Formula; System; Functional; Remark; 1H isotropic hyperfine interaction at the main spin-bearing atom, charge state 0 [MHz]
interstitially incorporated H close to where an amorphous HfO2 film meets a single layer of WS2; on the a-HfO2 side, 6.0 Å from interface 1, bonds: 1 O at charge +1, 2 Hf at charge -1; HSE06+D3(BJ); "one site in one model; this method missed its lab check"; 984.8